Simulation summary

At the ωB97M-V//r²SCAN+rVV10 level, O3 adsorbed on As-S dimer-terminated GaAs(100)-(2×2) (coverage 0.78 per nm², reacted: split into 3 × O (on As and Ga), 2 O-O bonds opened) (remark: not checked against measurements; other products may be lower) shows a reactive adsorption energy from the gas (negative if exothermic) of -8.22 eV.
According to transition-state theory on RPBE//r²SCAN+rVV10, the reaction C2H2(g) → C2H2* (addition to dangling bonds; one C atom bonds to each site) at two top atoms that face each other across a trough (bare Ge and bare Ge) on hydrogen-passivated silicon (110) surface outside the reaction site (1.25 nm² simulation cell) (remark: r2SCAN+rVV10 missed its lab check on barriers; a lower path may exist) has a log10 of the rate of crossing the barrier in s⁻¹ (from the gas at 1 Torr, per free site, 400 °C) of 1.9, a log10 of the rate of crossing the barrier in s⁻¹ (from the gas at 1 Torr, per free site, 600 °C) of 2.5, a log10 of the rate of crossing the barrier in s⁻¹ (from the gas at 1 Torr, per free site, 800 °C) of 2.9 and a log10 of the rate of crossing the barrier in s⁻¹ (from the gas at 1 Torr, per free site, 1000 °C) of 3.2.
According to transition-state theory on RPBE//r²SCAN+rVV10, the etch step (*Ge)2(*GeH)Ge• + CH3Cl(g) → (*Ge)2(*GeH)GeCl + CH3(g) (the dangling bond taking Cl from CH3Cl) on Ge(100)-(2×1), with one H on each dimer atom (1.28 nm² cell) (remark: r2SCAN+rVV10 missed its lab check on barriers; semilocal DFT tends to lower or remove radicals' barriers) has a log10 of the rate of crossing the barrier in s⁻¹ (from the gas at 1 Torr, per free site, 25 °C) of -5.4, a log10 of the rate of crossing the barrier in s⁻¹ (from the gas at 1 Torr, per free site, 250 °C) of -1.5 and a log10 of the rate of crossing the barrier in s⁻¹ (from the gas at 1 Torr, per free site, 600 °C) of 0.9.
According to transition-state theory on HSE06//r²SCAN+rVV10 with r²SCAN+rVV10's prefactor, one adsorbed Cl atom on the bare (110) surface of InAs (remark: the same calculation in r2SCAN+rVV10 missed its lab check on barriers; the program warned about an electronic state) has a rate per path of hopping in the second easiest direction (25 °C) of 4.3 s⁻¹, a rate per path of hopping in the second easiest direction (100 °C) of 1100 s⁻¹, a rate per path of hopping in the second easiest direction (250 °C) of 560000 s⁻¹ and a rate per path of hopping in the second easiest direction (400 °C) of 1.8e+07 s⁻¹.
According to rev-vdW-DF2, SiH3CH3 adsorbed on Si-terminated IrSi(011) (axes b < a < c) precovered with 4.4 PF3 per nm² (periodic surface cell of 1.57 square nanometres) has a net Bader charge on the adsorbate of 0.02 e, a work function change on adsorption of 0.10 eV and a highest harmonic wavenumber of the adsorbate of 3033 cm-1.
At the GGA-PBEsol level, AlN (wurtzite), Mg content 25% and Sn content 25% of cation sites (zero stress, one Al24Mg12Sn12N48 SQS supercell, coherent switching path through the planar layered-hexagonal structure) (remark: the same calculation in r2SCAN+rVV10 missed its lab check; real films switch at far lower fields) shows an intrinsic coercive field from the path's steepest slope (forward) of 22.0 MV/cm and an intrinsic coercive field from the path's steepest slope (backward) of 21.0 MV/cm.
At the r²SCAN level, an In-vacancy defect close to the Al2O3-on-In0.5Ga0.5As(001) interface (In0.5Ga0.5As termination: As) (In0.5Ga0.5As side of interface 2, 5.4 Å in, lower (001) face of In0.5Ga0.5As with As termination against Al2O3, 4 As first neighbours) (remark: one site in one model; one charge is only metastable; the same calculation in HSE06 missed its lab check) shows a transition level above valence band of In0.5Ga0.5As (0/-1) of -0.07 eV, a transition level above valence band of In0.5Ga0.5As (-1/-2) of 0.77 eV, a transition level above valence band of In0.5Ga0.5As (-1/-3) of 0.65 eV and a transition level above valence band of In0.5Ga0.5As (-2/-3) of 0.54 eV.
According to HSE06 + transition-state theory with a kT/h prefactor, Si_2O≡Si dangling bond near the Si(001)/HfO2 interface (0.4 Å into the Si from interface 1, the upper (001) face of Si against HfO2, total charge 0, reaction: Si• + H2S → Si-SH + H) (remark: one path at one site in one model; the bonds that change differ from those named; the released atom ends up bonded, not free; not checked against measurements) has a log10 of the zero-point-corrected reverse rate per second (at 125 °C) of 9.2 and a log10 of the zero-point-corrected reverse rate per second (at 400 °C) of 10.9.
According to harmonic transition-state theory on RPBE//rev-vdW-DF2, the reaction H2* + I* → HI* + H* on Sc/Si-terminated ScSi(010) (axes c < a < b) has a log10 of the forward rate constant in s⁻¹ (200 °C, per site at unit coverages) of -9.2, a log10 of the forward rate constant in s⁻¹ (300 °C, per site at unit coverages) of -5.7, a log10 of the forward rate constant in s⁻¹ (400 °C, per site at unit coverages) of -3.2 and a log10 of the backward rate constant in s⁻¹ (300 °C, per site at unit coverages) of 11.6.
According to HSE06-D3(BJ)//r²SCAN+rVV10, the reaction In* + F* + CH3SH(g) → In(SCH3)* + HF(g) at a top In atom (originally bonded to 6 F) on InF3(01-12) facet (in-plane supercell area: 1.17 nm2) (remark: not checked against measurements) has a reaction energy of the ligand's uptake of -0.49 eV.
At the PBEsol ΔSCF on HSE06 geometries level, an Al atom (bonded to 3 N at 1.87 to 1.90 Å; 1.9 Å from the defect's centre; 6.2 Å into the Al0.25Ga0.75N from the interface at the N face (000-1) of GaN) at an N vacancy (charge 0; spin moment 1 μB; 6.1 Å into the Al0.25Ga0.75N from the interface at the Ga face (0001) of GaN) in a stack of epitaxial Al0.25Ga0.75N on GaN(0001) with no misfit strain relaxation (remark: atoms' shifts narrowly missed their lab check; one small model of the interface; the alloy is an ordered stand-in; the frozen core made Al's shifts 12% off in test molecules) shows an initial-state part of the Al 2p shift (relative to the mean line inside the Al0.25Ga0.75N without the defect) of 0.62 eV.
According to HSE06 ΔSCF on r²SCAN+rVV10 geometries, an F atom (bonded to 2 Zn of the surface) of reacted ClF3 (split into ClF2 (on O and Zn) and F (on Zn)) on fluorinated wurtzite ZnO(10-10), with 11.9 F per nm² (coverage 0.75 per nm²) (remark: not checked against measurements; the surface is metastable, as it has a lower form; other products may be lower) has a core-level F 1s binding-energy shift (relative to F bonded to Cl in gaseous ClF3, a mean over 3 such atoms) of -1.82 eV.
At the r²SCAN ΔSCF level, an O atom (neighbours Zn at 1.93 Å (which has 4 O), Zn at 2.01 Å (5 O), Zn at 2.10 Å (4 O), In at 2.14 Å (5 O); 2.03 Å from the defect) at an O vacancy (charge +2; the missing O was bonded to 2 In and 2 Zn; nearest metals In at 2.4 Å, In at 2.4 Å, Zn at 2.5 Å, Zn at 2.5 Å and Zn at 2.8 Å) in amorphous ternary oxide containing indium and zinc in a mole ratio of 1 to 2 (remark: not checked against measurements; a learned potential made the glass; includes a lasting rearrangement of the glass; without the cell's charged background, about 0.2 eV higher per unit of positive charge) shows a core-level O 1s binding-energy shift (relative to its element's mean in the defect-free film) of 0.56 eV.
According to harmonic transition-state theory on optB88-vdW//rev-vdW-DF2, the reaction CH3CH(CH3)OH* → CH3CH(CH3)O* + H* on Ru(0001) precovered with 0.6 cymene per nm² (1.59 nm² cell, cymene: p-cymene) (remark: the same calculation in rev-vdW-DF2 missed its lab check on clean surfaces' barriers; may be too fast, as any rise to the separated fragments isn't counted) has a log10 of the forward rate constant in s⁻¹ (200 °C) of 7.7, a log10 of the forward rate constant in s⁻¹ (300 °C) of 8.6 and a log10 of the forward rate constant in s⁻¹ (400 °C) of 9.3.
According to DD-PBE0 on HSE06 geometries, N on O's site next to Y on Ge's site in alpha-quartz GeO2 in P3121 (charge 0, spin 1, about C1 symmetry, nucleus: Y with 5 O at 2.04 to 2.84 Å and 1 N at 2.56 Å, part of the defect, 2.56 Å from the atom with the most spin) (remark: the isotropic part lacks core polarization) has an isotropic ⁸⁹Y hyperfine coupling a of 1.05 MHz and an axial ⁸⁹Y hyperfine coupling b (A∥ = a + 2b) of -0.23 MHz.
At the HSE06 ΔSCF on r²SCAN geometries level, an In atom (neighbours O at 2.05, 2.05, 2.14, 2.27 and 2.50 Å; nearest metal Ga at 3.12 Å; 2.28 Å from the defect) at an O vacancy (charge +2; the missing O was bonded to 2 In, 1 Ga and 1 Zn; nearest metals In at 2.3 Å, In at 2.6 Å, Zn at 2.7 Å, Ga at 2.7 Å and In at 3.4 Å) in amorphous In-Ga-Zn oxide (In:Ga:Zn = 2:3:1) (remark: not checked against measurements; a learned potential made the glass; without the cell's charged background, about 0.2 eV higher per unit of positive charge) shows a core-level In 3d binding-energy shift (relative to its element's mean in the defect-free film) of 1.02 eV.